DFT results

Calculations on fluorite-type niobium dihydride with r2SCAN meta-GGA yield an ω_log (r2SCAN) of 22.3 meV, a λ_L (clean limit, r2SCAN) of 39 nm, a clean-limit coherence length (r2SCAN) of 549 nm, a superconducting gap variation over the Fermi surface (r2SCAN) of 25 % and a λ⟨ω²⟩ (r2SCAN) of 1096 meV².
Calculations on Ho₅In₃ [I4/mcm] with r2SCAN meta-GGA yield an ω_log (r2SCAN) of 8.5 meV, a λ_L (clean limit, r2SCAN) of 99 nm, a clean-limit coherence length (r2SCAN) of 632 nm and a λ⟨ω²⟩ (r2SCAN) of 46 meV².